DFT results

| formula | space group | method | remark | energy of mixing from Cs2KRbS2 and Cs2KRbSe2 in the P-4m2 structure [meV/atom] |
|---|---|---|---|---|
| Cs4K2Rb2SeS3 | Fmm2 | AM05 | doubtful: it includes the strain energy of another functional's geometry | 1.695 |